At the detailed balance with unit sticking on r2SCAN+rVV10//rev-vdW-DF2 level, Mo(110) with adsorbed AlHF2 (remark: the same calculation in rev-vdW-DF2 missed its lab check on binding energies; a bond is so stretched that an adsorbate may be little more than its pieces) shows a log₁₀ of the desorption rate coefficient in s⁻¹ at 200 °C of -12.8, a log₁₀ of the desorption rate coefficient in s⁻¹ at 300 °C of -7.8 and a log₁₀ of the desorption rate coefficient in s⁻¹ at 400 °C of -4.2. At the detailed balance with unit sticking on optB88-vdW//rev-vdW-DF2 level, CHCOH adsorbed on Ru(10-15) (remark: the same calculation in rev-vdW-DF2 missed its lab check on binding energies) shows a log₁₀ of the desorption rate coefficient in s⁻¹ at 200 °C of -20.7, a log₁₀ of the desorption rate coefficient in s⁻¹ at 300 °C of -13.9 and a log₁₀ of the desorption rate coefficient in s⁻¹ at 400 °C of -9.2. At the detailed balance with unit sticking on rev-vdW-DF2 level, MoOBr on tetragonal MoSi2(112) with Si termination (remark: this method missed its lab check on binding energies) shows a log₁₀ of the desorption rate coefficient in s⁻¹ at 200 °C of -41.9, a log₁₀ of the desorption rate coefficient in s⁻¹ at 300 °C of -31.3 and a log₁₀ of the desorption rate coefficient in s⁻¹ at 400 °C of -23.9.